We ran WC on Ti$_2$RhSi$_2$ (#127) and found that its density of states N(E) averaged over approximately E$_F$ ± 0.2 eV is 0.567 states/eV per atom. We ran BEEF-vdW on AgZr2Al (P4/mmm) and found that its density of states N(E) averaged over approximately E$_F$ ± 0.2 eV is 0.891 states/eV per atom, its mean magnitude of the group velocity on the Fermi surface is 3.338 10⁵ m/s, its G$_{VRH}$ is 44.29 GPa, its E$_{VRH}$ is 116.1 GPa, its elastic constant C$_{11}$ is 137.7 GPa and its elastic constant C$_{12}$ is 80.39 GPa. When InGeGaTe$_3$ (#107) is calculated with PBEsol (remark: doubtful: the average over energy may be far from the value at the Fermi level itself, and can even change the other way), the density of states N(E) averaged over approximately E$_F$ ± 0.2 eV is 0.374 states/eV per atom. We ran LDA on LuCuGe (#186) and found that its density of states N(E) averaged over approximately E$_F$ ± 0.2 eV is 0.145 states/eV per atom. We ran PBEsol on NbTiSb (#129) and found that its density of states N(E) averaged over approximately E$_F$ ± 0.2 eV is 0.815 states/eV per atom, its elastic constant C$_{11}$ is 147.6 GPa, its elastic constant C$_{12}$ is 164.5 GPa, its elastic constant C$_{13}$ is 123.7 GPa, its elastic constant C$_{33}$ is 226.8 GPa and its elastic constant C$_{44}$ is 24.26 GPa. We ran PBEsol on anti-CdCl2-type Y$_2$C (+1.6% biaxial strain parallel to (0001), zero out-of-plane strain) and found that its density of states N(E) averaged over approximately E$_F$ ± 0.2 eV is 0.971 states/eV per atom, its mean magnitude of the group velocity on the Fermi surface is 2.133 10⁵ m/s, its E$_{strain}$ is 6.883 meV atom⁻¹ and its avg. in-plane stress (+ = tension) is 2.964 GPa. When TiMo$_2$Sb (#40) is calculated with HSE06, the density of states N(E) averaged over approximately E$_F$ ± 0.2 eV is 0.421 states/eV per atom. We ran TPSS on Hf2CuB2 (Cmmm) and found that its density of states N(E) averaged over approximately E$_F$ ± 0.2 eV is 0.381 states/eV per atom. We ran LDA on HfTiV$_4$ (#216) and found that its density of states N(E) averaged over approximately E$_F$ ± 0.2 eV is 1.991 states/eV per atom. When PtGeSTe (#12) is calculated with HSE06, the density of states N(E) averaged over approximately E$_F$ ± 0.2 eV is 0.465 states/eV per atom. When MoVB$_4$ (#191) is calculated with r2SCAN+SOC, the density of states N(E) averaged over approximately E$_F$ ± 0.2 eV is 0.383 states/eV per atom. We ran LDA on TaPtSe$_3$Te (#8) ((100) biaxial strain, ε = -1.2%) (remark: doubtful: the average over energy may be far from the value at the Fermi level itself, and can even change the other way) and found that its density of states N(E) averaged over approximately E$_F$ ± 0.2 eV is 0.564 states/eV per atom. When MgTiCuPt (#216) is calculated with OFR2, the density of states N(E) averaged over approximately E$_F$ ± 0.2 eV is 0.760 states/eV per atom and the mean magnitude of the group velocity on the Fermi surface is 3.328 10⁵ m/s. We ran HSE06 on rocksalt CrC ((110) biaxial strain, ε = +0.8%) and found that its density of states N(E) averaged over approximately E$_F$ ± 0.2 eV is 0.130 states/eV per atom, its spin polarisation near the Fermi level is 45.63 %, its largest local magnetic moment (spin contribution) is 2.198 μ_B, its E$_{strain}$ is -6.392 meV atom⁻¹ and its avg. in-plane stress (+ = tension) is -1.431 GPa. We ran optB88-vdW on NbVPd2 (P4/mmm) (on the lattice of TaNbPd2) and found that its density of states N(E) averaged over approximately E$_F$ ± 0.2 eV is 1.076 states/eV per atom and its mean magnitude of the group velocity on the Fermi surface is 3.496 10⁵ m/s. We ran BLYP on InNiBi (#216) (in the unit cell of InNiSb) and found that its density of states N(E) averaged over approximately E$_F$ ± 0.2 eV is 0.443 states/eV per atom, its mean magnitude of the group velocity on the Fermi surface is 7.400 10⁵ m/s and its largest local magnetic moment (spin contribution) is 0.000 μ_B.